Within r2SCAN, Ba<sub>8</sub>In<sub>8</sub>O<sub>19</sub> in Cm is found to have a shear modulus of 42 GPa and a Young modulus of 109 GPa. Within r2SCAN, CuGaSeS in Cc is found to have a shear modulus of 36 GPa and a Young modulus of 93 GPa. Dy<sub>2</sub>CuGe<sub>2</sub>O<sub>8</sub> in Cm was studied in r2SCAN, where its shear modulus equals 34 GPa and its Young modulus equals 93 GPa. Within r2SCAN+U, MgV<sub>4</sub>O<sub>10</sub> in P-1 is found to have a shear modulus of 51 GPa and a Young modulus of 125 GPa. LaCu<sub>3</sub>Si<sub>2</sub> in C2/m was studied in r2SCAN, where its shear modulus equals 55 GPa and its Young modulus equals 142 GPa. Within r2SCAN+rVV10, NbPdTe5 in Pnma is found to have a shear modulus of 16 GPa and a Young modulus of 41 GPa. Ta3W4 in I4/mmm was studied in r2SCAN, where its shear modulus equals 113 GPa and its Young modulus equals 297 GPa. Within r2SCAN, ZrMn<sub>2</sub> in R-3m is found to have a shear modulus of 79 GPa and a Young modulus of 175 GPa. HfNi<sub>2</sub>Al<sub>5</sub> in I4/mmm was studied in r2SCAN, where its shear modulus equals 95 GPa and its Young modulus equals 230 GPa. Within r2SCAN, CoPd<sub>3</sub> in Pnma is found to have a shear modulus of 56 GPa and a Young modulus of 152 GPa. Within r2SCAN, Zr7Ta8MoC16 in P-1 is found to have a shear modulus of 205 GPa and a Young modulus of 496 GPa. Within r2SCAN, Sc<sub>17</sub>B<sub>36</sub>Te in R-3m is found to have a shear modulus of 191 GPa and a Young modulus of 429 GPa. Co3Sn5Ge in C2/m was studied in r2SCAN, where its shear modulus equals 47 GPa and its Young modulus equals 120 GPa. Within r2SCAN+rVV10, neodymium diselenide (NdSe<sub>2</sub>) in P2<sub>1</sub>/c is found to have a shear modulus of 42 GPa and a Young modulus of 105 GPa. Within r2SCAN, LuRu in Pm-3m is found to have a shear modulus of 58 GPa and a Young modulus of 153 GPa. Within r2SCAN, calcium disulfate (CaS<sub>2</sub>O<sub>7</sub>) in P2<sub>1</sub>/c is found to have a shear modulus of 11 GPa and a Young modulus of 22 GPa. Within PBEsol, Ti<sub>4</sub>VGe<sub>3</sub> in P-31m is found to have a shear modulus of 82 GPa and a Young modulus of 209 GPa. Ba<sub>5</sub>SrO<sub>6</sub> in C2/m was studied in PBEsol, where its shear modulus equals 40 GPa and its Young modulus equals 102 GPa. Within r2SCAN, CaZr<sub>2</sub>Rh<sub>3</sub> in P4/mmm is found to have a shear modulus of 44 GPa and a Young modulus of 117 GPa. SrPd<sub>4</sub>Al<sub>8</sub> in I4/mmm was studied in r2SCAN+rVV10, where its shear modulus equals 75 GPa and its Young modulus equals 186 GPa. TiWSi in Pnma was studied in r2SCAN, where its shear modulus equals 116 GPa and its Young modulus equals 293 GPa. YIr<sub>2</sub>Si<sub>2</sub> in I4/mmm was studied in PBEsol, where its shear modulus equals 112 GPa and its Young modulus equals 282 GPa. A15 Mo<sub>3</sub>Sn was studied in PBEsol, where its shear modulus equals 112 GPa and its Young modulus equals 289 GPa. Within r2SCAN+rVV10, GdRhZn in Pnma is found to have a shear modulus of 33 GPa and a Young modulus of 89 GPa. ScSi2 in I41/amd was studied in r2SCAN, where its shear modulus equals 22 GPa and its Young modulus equals 62 GPa. BaZnBi<sub>2</sub> in I4/mmm was studied in r2SCAN+rVV10, where its shear modulus equals 23 GPa and its Young modulus equals 57 GPa. Nb<sub>5</sub>Cu in Cmmm was studied in r2SCAN, where its shear modulus equals 47 GPa and its Young modulus equals 129 GPa. Cu<sub>4</sub>Au<sub>3</sub>Al in P4/mmm was studied in r2SCAN, where its shear modulus equals 39 GPa and its Young modulus equals 108 GPa. Nd<sub>2</sub>CuSnO<sub>6</sub> in P2<sub>1</sub>/m was studied in r2SCAN, where its shear modulus equals 65 GPa and its Young modulus equals 171 GPa. Within r2SCAN, LiYSi in P-62m is found to have a shear modulus of 52 GPa and a Young modulus of 122 GPa. Within r2SCAN, Zr<sub>3</sub>Rh<sub>7</sub>Si<sub>4</sub> in C2/m is found to have a shear modulus of 93 GPa and a Young modulus of 244 GPa. rock-salt scandium monosulphide was studied in r2SCAN, where its shear modulus equals 60 GPa and its Young modulus equals 152 GPa.